Computed values

Task: estimate the r2SCAN result for a Ga atom (bonded to 4 O; 3.95 Å from the defect) at interstitial H (charge -1; as a hydroxyl; nearest metals Zn at 2.3 Å, Ga at 2.3 Å, In at 2.5 Å, Ga at 2.8 Å and Ga at 3.0 Å) in amorphous In-Ga-Zn oxide (In:Ga:Zn = 1:4:1) (remark: such values missed their lab check; a learned potential made the glass; metals trap two of the electrons, and in HSE06 such forms are almost never as stable as charge +1; the sign means little, as η is near 1).
Answer: quadrupole coupling C_Q of ⁷¹Ga -9.4 MHz and field-gradient asymmetry η 0.94

Task: estimate the r2SCAN result for a Ga atom (bonded to 5 O; to 4 O without the defect; 2.49 Å from the defect) at interstitial H (charge -1; as a hydroxyl; nearest metals Ga at 2.5 Å, Ga at 2.5 Å, Ga at 2.6 Å, Ga at 3.0 Å and Ga at 3.1 Å) in amorphous gallium zinc oxide with an atomic Ga:Zn ratio of 2:1 (remark: such values missed their lab check; a learned potential made the glass; metals trap two of the electrons; includes a lasting rearrangement of the glass; the sign means little, as η is near 1).
Answer: quadrupole coupling C_Q of ⁷¹Ga 8.9 MHz and field-gradient asymmetry η 0.95

Task: estimate the HSE06 on r²SCAN geometries result for a Ga atom (bonded to 4 O; 3.89 Å from the defect) at an O vacancy holding one H (charge +1; as H on metal; the missing O was bonded to 3 Ga; nearest metals Ga at 1.9 Å, Ga at 2.2 Å, Ga at 2.6 Å, Ga at 2.7 Å and Ga at 2.9 Å) in amorphous Ga2O3 (remark: such values missed their lab check; a learned potential made the glass).
Answer: quadrupole coupling C_Q of ⁷¹Ga 21.7 MHz

Task: estimate the HSE06 on r²SCAN geometries result for a Ga atom (bonded to 4 O; 2.47 Å from the defect) at an O vacancy with one H 4.0 Å away (charge +1; as H on metal; the missing O was bonded to 3 Ga; the metals nearest to the vacant site are Ga at 1.7 Å, Ga at 2.1 Å, Ga at 2.4 Å, Ga at 3.0 Å and Ga at 3.4 Å) in amorphous gallium zinc oxide with an atomic Ga:Zn ratio of 5:1 (remark: such values missed their lab check; a learned potential made the glass; includes a lasting rearrangement of the glass; the sign means little, as η is near 1).
Answer: quadrupole coupling C_Q of ⁷¹Ga 16.4 MHz